vdW-DF3-opt1 predicts that Ti2Rh (I4/mmm) has a mean density of states in a window of roughly ±0.4 eV centred on EF of 0.634 states/eV per atom.
LDA predicts that the neutral cobalt vacancy (V_{Co}) (site 1 of 6) in monoclinic Ta2NbMoCo12 (#5) (32 atoms/cell) has a mean density of states in a window of roughly ±0.4 eV centred on EF of 1.082 states/eV per atom.
BEEF-vdW gives substitutional copper (Cu_{Sn}) in alpha-elemental tin (#227) (site fraction 1/32) a mean density of states in a window of roughly ±0.4 eV centred on EF of 0.321 states/eV per atom.
r²SCAN predicts that the neutral nitrogen vacancy (V_{N}) (site 2 of 3) in trigonal In4N3P (#156) (32 atoms/cell) has a mean density of states in a window of roughly ±0.4 eV centred on EF of 0.130 states/eV per atom.
r²SCAN gives a neutral magnesium antisite on the palladium site (Mg_{Pd}) (next to 8 Mg and 6 Pd) in tetragonal Mg3HfPd4 (#123) (32 atoms/cell) a mean density of states in a window of roughly ±0.4 eV centred on EF of 0.435 states/eV per atom.
r2SCAN+SOC predicts that a substitutional rhenium impurity at the molybdenum site (Re_{Mo}) in rhombohedral MoNi2Si3 (#160) (site fraction 1/4) has a mean density of states in a window of roughly ±0.4 eV centred on EF of 0.466 states/eV per atom.
vdW-DF gives tetragonal Sn2Cd3SeTe4 (#139) a mean density of states in a window of roughly ±0.4 eV centred on EF of 0.208 states/eV per atom.
r2SCAN+SOC gives trigonal MgYAl4 (#164) a mean density of states in a window of roughly ±0.4 eV centred on EF of 0.424 states/eV per atom.